Calculated properties

Crystal	Symmetry	Method	Result
CsRbLi₂S₂	P4mm	vdW-DF2	lowest optical phonon at the zone centre (negative if imaginary) 61.32 cm⁻¹
FrIBrCl	R3m	HSEsol	calculated band gap 3.0 eV